Simulation summary

compound  space group  case  functional  remark  result
Si2SnGe(110) surface  P4/mmm, #123  13.6 Å slab  PBE  doubtful  mean density of states in a window of roughly ±0.2 eV centred on EF 0.540 states/eV per atom
InGa2N3  P3m1  neutral N vacancy (site 3 of 6), 36-atom cell  PBE  -  mean radial displacement of the defect's first coordination shell (positive outward) -0.009 angstrom; maximum host-atom displacement 0.305 angstrom
Th2Ga  I4/mcm  neutral Th vacancy, 24-atom cell  r2SCAN  -  mean density of states in a window of roughly ±0.4 eV centred on EF 1.073 states/eV per atom
FeB-type hafnium monosilicide(100) surface  -  6.8 Å slab  PBEsol  -  work function Φ 2.93 eV
YAl2N3  Cmc21, #36  Zn(Al), 25% Zn substitution  PBE  -  theoretical width of the largest electronic gap close to EF 2.076 eV; theoretical HOMO-LUMO energy gap ΔEHL 0.000 eV
WS2  -  neutral S-on-W antisite in a sheet, 36-atom cell  PBEsol  -  electron affinity χ 4.80 eV
manganese monoselenide(001) surface  Fm-3m, #225  5.2 Å slab  PBE  not the ground state  mean density of states in a window of roughly ±0.2 eV centred on EF 0.391 states/eV per atom; spin polarisation near the Fermi level -35.39 %; largest local magnetic moment (spin contribution) 4.489 μ_B
MoVS4  P-6m2  neutral S vacancy (next to 3 V), 24-atom cell, from the pure elements  MACE-MPA-0 (machine-learned potential)  doubtful: it includes the strain energy of another functional's geometry  defect formation enthalpy ΔHf 1.31 eV
LuVSe4  I41/amd, #141  -  PBEsol  doubtful: the gap is so narrow that the bands may be inverted  conduction-band effective mass 0.43 m_0
zirconium titanate(010) surface  P2/c, #13  11.0 Å slab  rigid-ion Morse (force field)  -  surface energy σ 2.83 J/m^2
In2Al3P5(100) surface  Imm2, #44  4.0 Å slab  PBE  doubtful: it includes the strain energy of another functional's geometry  surface energy σ 0.61 J/m^2
In2Ga2Se3Te  Pm, #6  sheet, 2 ML  LDA  doubtful  electron affinity χ 4.59 eV
CuSnO2  P4mm, #99  sheet, 2 ML  PBEsol+D3  doubtful  work function Φ 5.10 eV
2H beta-gallium monoselenide  -  sheet, number of layers: 1  PET-MAD-S 1.6+D3(BJ) (machine-learned potential)  -  energy of cleavage 0.30 J/m^2
W3NbC3  Cm, #8  -  r2SCAN  -  V/N 11.5 Å^3/atom
GeZrO4(100) surface  Cmmm, #65  13.2 Å slab  PBEsol  -  theoretical direct gap Eg,dir 1.022 eV